Simulation summary

Task: estimate the r²SCAN result for Y2Ni4AlGe3 [P-4m2].
Answer: shear elastic modulus 57.4 GPa, E 151 GPa, ν 0.31, ρ_calc 6.93 g/cc, bulk modulus B 133 GPa and Ranganathan–Ostoja-Starzewski anisotropy index 0.37